Calculated properties

When the 119Sn Mössbauer spectrum of tetragonal La5In4Sn (#123) is calculated with r²SCAN, the isomer shift against CaSnO3 or SnO2 (Sn) is 2.00 mm/s, the quadrupole splitting (Sn) is -1.14 mm/s, the field gradient Vzz (Sn) is 13.7 ×10²¹ V/m² and the field gradient's asymmetry (Sn) is 0.00.

We ran r2SCAN+rVV10 on monoclinic Ba3PtBi3 (#12) and found that its states at the Fermi level is 0.38 per eV per atom.

When triclinic V3SeI3Br4 (#1) is calculated with r2SCAN+U+rVV10, the volume is 28.7 Å³/atom.

We ran r²SCAN on rhombohedral Mo2CrFe3 (#166) (remark: metallic, and in good metals electrons carry most of the heat) and found that its bulk over shear modulus is 1.92, its longitudinal sound speed is 5.71 km/s, its transverse sound speed is 3.16 km/s, its mean sound speed is 3.52 km/s, its Debye temperature is 448 K and its minimum lattice thermal conductivity is 1.2 W/(m K).

We ran r2SCAN+U on rhombohedral K2Ni3PdF12 (#166) and found that its electron mass (in the ab plane) is 14 m_e and its electron mass (along c) is 4.7 m_e.

We ran r²SCAN on monoclinic TlY(SeO4)2 (#12) and found that its mean Bader basin volume (Tl) is 31.8 Å³, its mean Bader basin volume (Y) is 12.7 Å³, its mean Bader basin volume (Se) is 8.5 Å³ and its mean Bader basin volume (O) is 18.1 Å³.

When orthorhombic LuThPd2 (#38) is calculated with r²SCAN, the electrons per atom (filled shells, Lu 5d) is 1.8, the band centre from the Fermi level (filled shells, Lu 5d) is -2.30 eV, the electrons per atom (filled shells, Lu 4f) is 14, the band centre from the Fermi level (filled shells, Lu 4f) is -5.28 eV, the electrons per atom (filled shells, Th 6d) is 2.8 and the band centre from the Fermi level (filled shells, Th 6d) is -2.58 eV.

We ran r2SCAN+rVV10 on rhombohedral AuSn2Te (#160) and found that its field gradient Vzz (Te) is 12.9 ×10²¹ V/m² and its field gradient's asymmetry (Te) is 0.00.

When Cu2Au3Zn2 (C2/m) is calculated with r²SCAN, the calculated band gap is 0.00 eV.

When monoclinic Y3NiAl3 (#12) is calculated with r²SCAN, the net magnetic moment is 0.00 μB/atom.

When monoclinic C10H12CoN2O8S2 (#15) is calculated with r2SCAN+rVV10, the magnetisation is 0.099 T.

When cubic Fr4NaCd3F12 (#229) is calculated with r²SCAN, the states at Fermi level with spin-orbit coupling is 0.36 per eV per atom.